HfZrO4 [Pc], Fe on Hf's site, polar orthorhombic phase, Hf and Zr in alternate (001) planes, charge -1, spin 5/2, about C1 symmetry, nucleus: Zr with 7 O at 2.02 to 2.29 Å, 3.59 Å from the atom with the most spin by HSE06 hybrid DFT (remark: hardly checked against measurements for such a metal; the isotropic part is numerically unsure by about 3 MHz; the isotropic part lacks core polarization) -> isotropic ⁹¹Zr HFCC -1.39 MHz
m-zirconia, Zr-site Cu, charge +1, spin 1, about C1 symmetry, nucleus: Zr with 7 O at 2.04 to 2.36 Å, 2.36 Å from the atom with the most spin by r²SCAN on HSE06 geometries (remark: hardly checked against measurements for such a metal; a lower, rearranged state exists; the isotropic part is numerically unsure by about 3 MHz; the isotropic part lacks core polarization; in a test radical the isotropic part was over 25% off the all-electron value) -> isotropic ⁹¹Zr HFCC 9.02 MHz
α-quartz silica [P3₂21, No. 154], Si-site Zr paired with H in an interstitial position, charge 0, spin 1/2, about C1 symmetry, nucleus: Zr with 4 O at 1.93 to 2.19 Å, part of the defect and with the most spin by DD-PBE0 on HSE06 geometries (remark: hardly checked against measurements for such a metal; this charge is never the stable one; much of the isotropic part may be the PAW potential's error; the isotropic part is numerically unsure by about 3 MHz; the orbital term is left out, and may be large; the isotropic part lacks core polarization) -> isotropic ⁹¹Zr HFCC -281 MHz